Simulation summary

Within PBEsol, the (010) facet of α-PbF2 in Pnma (7.8 Å thin film) is found to have an ionization energy of 6.5 eV.
A 2D form of Si4H was studied in HSE06, where its ionization energy equals 4.9 eV.
The (11-20) surface of 9R-ZnS in R3m (5.7 Å film) was studied in PBEsol, where its ionization energy equals 6.1 eV. Measurements on ZnS (phase not stated) find an ionisation energy of 7.5 eV (photothreshold).
Within HSE06, the (010) facet of MgCdZn2S4 (magnesium cadmium zinc sulfide) in Cm (7.8 Å thin film) is found to have an ionization energy of 6.9 eV.
The (101) facet of PtS (platinum sulfide) in P42/mmc (9.2 Å thin film) was studied in RPBE, where its ionization energy equals 5.3 eV.
Within revPBE, the (100) facet of ordered GaAs0.2Sb0.8 in I-4m2 (6.5 Å thin film) is found to have an ionization energy of 4.4 eV.
Within LDA, a 2D form of 1T-SnSSe (number of layers: 3) (remark: doubtful) is found to have an ionization energy of 6.5 eV.
Within PBE0@PBE, the (010) facet of ordered Hf0.5Zr0.5O2 in P21/m (3.6 Å thin film) is found to have an ionization energy of 7.6 eV.